Calculated properties

amorphous In-Ga-Zn oxide (In:Ga:Zn = 3:1:1), In atom (bonded to 6 O; 3.42 Å from the defect) at an O vacancy holding one H (charge -1; as H on metal; the missing O was bonded to 2 In and 1 Ga; nearest metals Ga at 1.9 Å, In at 2.2 Å, In at 2.5 Å, In at 3.5 Å and In at 3.7 Å)
functional: DFT (r2SCAN)
remark: not checked against measurements; a learned potential made the glass; it may ionize in a larger cell; metals trap two of the electrons, and in HSE06 such forms are almost never as stable as charge +1; without the cell's charged background, about 0.2 eV higher per unit of positive charge; with the core hole its sign may differ
initial-state In 1s binding-energy shift (relative to its element's mean in the defect-free film): -0.07 eV
initial-state In 1s binding-energy shift (relative to the same atom without the defect): -0.24 eV

gaseous Sn(hmds)2⁺, doublet, cation of: bis(bis(trimethylsilyl)amido)tin
functional: ωB97X-D3(BJ)
Hirshfeld charge on the Sn atom: 0.69 e
Hirshfeld charge on each bis(trimethylsilyl)amido ligand: 0.15 e
Hirshfeld spin population on the Sn atom: 0.43
Hirshfeld spin population on each bis(trimethylsilyl)amido ligand: 0.27

gas-phase reaction Ca(MeCp)2 → Ca(MeCp) + MeCp
functional: a collision-limit estimate on CCSD(T)//PBE0-D3(BJ)
remark: not checked against measurements
log10 of an upper bound on the high-pressure rate constant in s⁻¹ (200 °C): -22.3
log10 of an upper bound on the high-pressure rate constant in s⁻¹ (300 °C): -14.9
log10 of an upper bound on the high-pressure rate constant in s⁻¹ (400 °C): -9.7

a 3-atom Au cluster on bare β-Mo2N(001), lowest flat-lying form
functional: DFT-PBEsol
remark: the flat form isn't level
shortest Au-Au distance within the cluster: 2.60 Å
shortest distance to a surface Mo atom: 2.67 Å
net Bader charge on the cluster: -1.25 e
net Hirshfeld spin moment on the cluster: 0.0 μB
adhesion energy against the free cluster frozen in this shape (positive if bound): 7.21 eV

alpha-As2Te3 (C2/m), Ge on As's site, on the 4i site with 6 Te neighbours at a mean 2.87 Å, with the pure elements as reservoirs
functional: rev-vdW-DF2 with HSE06 band edges
remark: not checked against measurements
formation energy with Fermi level in mid gap: 0.02 eV
most stable charge with Fermi level in mid gap: -1 e

[In(H2O)6]^3+ + C3H4N2 <=> [In(C3H4N2)(H2O)5]^3+ + H2O (aqueous), ligand, in any protonation state: pyrazole
functional: ωB97M-V/SMD//B3LYP-D4 with 12 explicit outer waters plus a DLPNO-CCSD(T) correction found without them
remark: the same calculation in ωB97M-V/SMD missed its lab check; the method's mean absolute error on like measurements is 2.3 log units
log10 of the binding constant at 25 °C: 2.6

molybdenum (#229), kink in the [001]-directed step bounding the (110) terrace, unreconstructed, from the vicinal (14 7 -1) surface with kinks 10.9 Å apart and terraces 6.6 Å wide, for the Mo atom with 7 neighbours within 3.25 Å
functional: DFT-PBEsol
outward displacement from the bulk site (normal to the vicinal surface): -0.24 Å
mean change in its bond lengths from the bulk: -4.0 %
centre of its occupied d states (relative to the Fermi level): -2.13 eV

Ru7B3 (P63mc), r2SCAN structure
functional: PBEsol + Boltzmann transport with a constant mean free path
remark: the same calculation in r2SCAN missed its lab check
apparent carrier density from the size of the mean Hall coefficient at 295 K: 2.57 ×10²² cm⁻³
Hall mobility at 295 K per nm of mean free path: 1.66 cm²/(V s)

perovskite phase of SrTiO3, (111) film clamped to the lattice of SrVO3, space group P-1, pseudocubic axes a ≤ b ≤ c
functional: DFT (LDA)
remark: the same calculation in PBEsol on the r2SCAN+rVV10 structure missed its lab check
optical permittivity along a: 6.30
optical permittivity along b: 6.31
optical permittivity along c: 6.31

thermal ALD of Ru on Ru(0001) from Ru(dmpd)2, then HI, then H2, doses: 10 Pa for 2 s then 100 Pa for 10 s then 100 Pa for 10 s, with 5 s purges, dmpd: 2,4-dimethylpentadienyl
functional: a mean-field microkinetic model on RPBE//rev-vdW-DF2 (worse than guessing on published processes)
remark: this model missed its lab check; the model has no sink for the precursor's carbon, so any that stays limits growth; no growth of Ru; that may be false, as this functional puts deposition too far uphill
net Ru growth per cycle (100 °C): 0.00 atoms/nm²
net Ru growth per cycle (200 °C): 0.00 atoms/nm²
net Ru growth per cycle (300 °C): 0.00 atoms/nm²
net Ru growth per cycle (400 °C): 0.00 atoms/nm²

Pca2_1 Hf0.5Zr0.5O2:(Y,Sc) with 3.12% Y and 3.12% Sc on the cation sublattice and 1.56% charge-compensating V_O on the O sublattice, stress-free, one quasi-random Hf15Zr15YScO63 cell
functional: hybrid DFT (HSE06)
remark: not checked against measurements
calculated band gap (counting any defect levels): 5.11 eV

surface reaction CH2C_ads → CHC_ads + H_ads on IrAl(110), Al/Ir termination
functional: optB88-vdW//rev-vdW-DF2
remark: not checked against measurements
reaction energy (each species adsorbed separately): 0.04 eV

polar orthorhombic (Pca21) ZrO2 with Mo on 12.5% of the cation sites and compensating vacancies on 6.25% of the cation sites, stress-free, one quasi-random Zr26Mo4O64 cell, single domain, axis 1 the long one and 3 along the polarization as counted from fluorite
functional: DFT (r2SCAN)
remark: not checked against measurements; functionals disagree widely
piezoelectric constant e33: -1.17 C/m²

amorphous In-Ga oxide (In:Ga = 3:1), O atom (of a hydroxyl; neighbours In at 2.15 Å (which has 6 O), In at 2.19 Å (5 O); H at 0.972 Å; 0.97 Å from the defect) at interstitial H (charge -1; as a hydroxyl; nearest metals In at 2.6 Å, In at 2.6 Å, In at 3.2 Å, Ga at 3.2 Å and In at 3.3 Å)
functional: HSE06 ΔSCF on r2SCAN geometries
remark: a learned potential made the glass; it may ionize in a larger cell; metals trap two of the electrons, and in HSE06 such forms are almost never as stable as charge +1; without the cell's charged background, about 0.2 eV higher per unit of positive charge
core-level O 1s binding-energy shift (relative to its element's mean in the defect-free film): 0.88 eV

titanium (#194), in tension along [0001], other stresses relaxed
functional: RPBE
remark: not checked against measurements; in r2SCAN the structure is unstable, or nearly so, even before it's strained; another distortion may set in much earlier; sensitive to the electronic smearing; earlier instabilities weren't tested
engineering tensile strain at the peak stress: 42.5 %

amorphous In-Ga-Zn oxide (In:Ga:Zn = 1:1:2), H atom (of a hydroxyl; nearest O at 0.986 and 2.01 Å; its O has Zn at 1.97 Å (which has 4 O), Zn at 2.05 Å (4 O), In at 2.31 Å (5 O)) at interstitial H (charge -1; as a hydroxyl; nearest metals Zn at 2.4 Å, Zn at 2.4 Å, Zn at 2.5 Å, Ga at 2.8 Å and In at 3.0 Å)
functional: LAK on r2SCAN geometries
remark: such values missed their lab check, which had only other elements; a learned potential made the glass; it may ionize in a larger cell; metals trap two of the electrons, and in HSE06 such forms are almost never as stable as charge +1
quadrupole coupling C_Q of ²H: 0.237 MHz
field-gradient asymmetry η: 0.03

gas-phase electron-impact dissociative ionization FeBr2(CO)2 + e⁻ → Br⁺ + FeBr(CO)2 + 2e⁻
functional: PBE0-D3(BJ)//ωB97X-D3(BJ)
remark: not checked against measurements; a ground state's spin is unsure
thermochemical threshold energy at 0 K: 14.46 eV

amorphous silicon oxycarbide with 9% C and no H (modelled as Si42C10O64), one H2 molecule, at one cell's lowest site, centred 2.94 Å from the nearest atom of the undisturbed glass, closest contact H to O 2.59 Å, at rest
functional: r2SCAN+rVV10
remark: the glass is a bond-switching model
harmonic wavenumber of the guest with the glass held still (highest mode): 4340 cm-1
harmonic wavenumber of the guest with the glass held still (2nd highest mode): 330 cm-1
harmonic wavenumber of the guest with the glass held still (3rd highest mode): 230 cm-1
harmonic wavenumber of the guest with the glass held still (4th highest mode): 190 cm-1
harmonic wavenumber of the guest with the glass held still (5th highest mode): 130 cm-1

otherwise H-covered Si(110), reaction GeH4(g) → GeH3* + H* (dissociative adsorption; GeH3 goes to the Si atom and H to the Ge atom) at two bonded surface atoms (bare Si and bare Ge), 1.25 nm² cell
functional: HSE06-D3(BJ)//r2SCAN+rVV10 with a ωB97M-V cluster correction
remark: r2SCAN+rVV10 missed its lab check on barriers; a lower path may exist; one fragment hasn't reached its own site
activation barrier (from the adsorbed state): 0.69 eV
transition-state energy (relative to the separated reactants): 0.29 eV
overall barrier (largest rise from any state to a later one): 0.69 eV

dipolar dissociation (DD) channel e + C2H5I → H⁻ + [CH2ICH2]⁺ + e (gas phase, rearranged cation), parent molecule: iodoethane
functional: r2SCAN-D4//ωB97X-D3(BJ)
remark: not checked against measurements
thermochemical threshold energy at 0 K: 10.65 eV

Si_2O≡Si dangling bond near the interface in Si(001)/SiO2/HfO2, 0.6 Å into the Si from interface 1, the upper (001) face of Si against SiO2, total charge 0, reaction: Si-H + H2O → Si-OH + H2
functional: HISS
remark: one path at one site in one model; the molecule starts bonded to another atom; not checked against measurements
forward barrier: 3.61 eV

surface step Al(CH3)3* + RhCl(CO)2* → Al(CH3)3Cl* + Rh(CO)2* on the Al/Rh-terminated (110) face of RhAl
functional: harmonic transition-state theory on r2SCAN+rVV10//rev-vdW-DF2
remark: the same calculation in rev-vdW-DF2 missed its lab check on barriers; a pose with a barely broken bond is lower
log10 of the backward rate constant in s⁻¹ (300 °C, per site at unit coverages): 8.3

SiN(C(CH3)(NCH3))(CH3)* → Me-amd* + Si* on Ni(111), Me-amd: N,N'-dimethylacetamidinate
functional: RPBE//rev-vdW-DF2
remark: not checked against measurements
reaction energy (each species adsorbed separately): 0.61 eV

Al3Sc (Pm-3m), free-standing 1.18 nm thick (111) film, 5 atomic layers, with 3.5 Cl atoms/nm² adsorbed in an ordered layer on the top face
functional: DFT (r2SCAN)
remark: not checked against measurements
adsorption energy per Cl atom (against ½ Cl2, negative if bound, without zero-point energy): -2.57 eV

clean GaAs(001) with the c(4×4)β reconstruction, reaction Zn(CH3)2(g) → ZnCH3* + CH3* (dissociative adsorption) at the two atoms of one dimer (bare As and bare As), the dimer is the middle one of its block, 1.28 nm² cell
functional: rev-vdW-DF2//r2SCAN+rVV10
remark: not checked against measurements; other bonds change too
reaction energy (from the separated reactants to the product): -0.81 eV

am-InGaZnO4, O atom (bonded to 1 Ga and 3 Zn; 3.62 Å from the defect) at interstitial H (charge +1; as a hydroxyl; nearest metals In at 2.4 Å, In at 2.7 Å, Zn at 2.8 Å, Ga at 2.8 Å and In at 2.9 Å)
functional: HSE06 on r2SCAN geometries
remark: such values missed their lab check; a learned potential made the glass
quadrupole coupling C_Q of ¹⁷O: -2.56 MHz

O-deficient orthorhombic Pca2_1 ZrO2 with uncompensated vacancies on 1.56% of the O sites, (111) film at -2% biaxial strain, Zr32O63 cell, single domain, axis 1 the long one and 3 along the polarization as counted from fluorite
functional: DFT (LDA)
remark: not checked against measurements
piezoelectric constant d33,f of a clamped film (along its normal): -3.22 pm/V

gaseous Pd(allyl)⁺, singlet, cation of: (allyl)palladium
functional: ωB97X-D3(BJ)
zero-point energy: 1.945 eV

surface decomposition of SiI4* to SiI3* + I* on the Si termination of NbSi2(10-12)
functional: RPBE//rev-vdW-DF2
remark: it probably has a faster way to split
energy of the transition state relative to the gas-phase reactant: 0.52 eV

4H-silicon carbide (#186), (Ge_{Si}–V_{C}) defect complex, 4H polytype, charge +1, spin 1/2, on the hexagonal site of Si and the quasi-cubic site of C, about Cs symmetry, nucleus: Ge with 3 C at 1.95 to 2.01 Å, part of the defect, 3.12 Å from the atom with the most spin
functional: DD-PBE0 on HSE06 geometries
quadrupole coupling eQVzz/h of ⁷³Ge: -43.3 MHz
net spin on the atom (in its Voronoi cell): 0.141 electrons

isolated neutral S–Os diatomic system, lowest electronic state found, relative to the separate atoms
functional: scalar-relativistic CCSD(T)
remark: not checked against measurements
interaction energy (0.9 Å apart): 203.1 eV

amorphous oxide with a metal composition of In:Ga:Zn = 4:1:1, O atom (neighbours Zn at 2.08 Å (which has 4 O), In at 2.11 Å (6 O), In at 2.16 Å (5 O), Zn at 2.38 Å (5 O); 2.33 Å from the defect) at interstitial H (charge 0; as H on metal; nearest metals Zn at 1.7 Å, In at 2.5 Å, In at 2.7 Å, Zn at 2.9 Å and In at 3.1 Å)
functional: HSE06 on r2SCAN geometries
remark: a learned potential made the glass; the structure isn't a minimum in HSE06; this form is never the stable one in HSE06
net s spin on the atom (in its PAW sphere): 0.006 electrons
net p spin on the atom (in its PAW sphere): 0.146 electrons